Compound, System, Functional, Remark, Reaction energy (from the separated reactants to the adsorbed products) [eV]
bare Ru(0001), "reaction Ru(chd)(CO)3 → Ru(chd)(CO)3* (between the inhibitors; Ru(chd)(CO)3 = tricarbonyl(1,3-cyclohexadiene)ruthenium) at a full inhibitor layer of butanal (bound by butanal → C4H7O* + ½ H2; 3.8 per nm²), less one molecule per cell,, 1.57 nm² cell", r2SCAN+rVV10, "not checked against measurements; the inhibitors move aside, over an unknown barrier", -3.29
β-Si3N4(0001) with 6.0 OH and 6.0 NH per nm², "reaction Hacac → acac* + H* (by O-H scission, opening one of the surface's Si-N bonds; Hacac = acetylacetone (enol)), 1.50 nm² cell", ωB97M-V//r2SCAN+rVV10, not checked against measurements; the slab has a lower form, 0.64